tetragonal Mn2Pt3Ni3 (No. 99), neutral antisite Ni on the Pt sublattice (Ni_Pt) (next to 4 Mn, 4 Ni and 4 Pt), 32-atom cell by r2SCAN -> electronic DOS in a window of about ±0.4 eV centered on the Fermi energy 0.587 states/eV per atom, degree of spin polarisation around E_F -21.32 %, net magnetic moment of the simulation cell (spin only) 42.34 μ_B, highest spin moment of any atom 3.777 μ_B
AgBiSCl2 (Cmcm), (100) surface, 4.0 Å film by PBE0@PBE -> ionization energy 7.53 eV
cubic Cd4TeSe3 (No. 221) by PBEsol (remark: doubtful) -> electronic DOS in a window of about ±0.4 eV centered on the Fermi energy 0.234 states/eV per atom
Nb2Si3C5 (Cm), neutral Si vacancy (site 2 of 2), 30-atom cell, from the pure elements by LDA (remark: doubtful: it includes the strain energy of another functional's geometry) -> formation energy E_f 2.15 eV
tetragonal SiGe3O8 (No. 115) by HSE06+D3(BJ) -> computed electronic band gap 5.25 eV
NbSSe (R3m), sheet, 4 layers by PBE (remark: doubtful) -> work function 5.87 eV
Au3AgIn (P3m1) by PET-OMAD-S (machine-learned potential) -> V/N 19.8 Å^3/atom
Si6As5P, isolated sheet by HSE06 -> computed electronic band gap 2.21 eV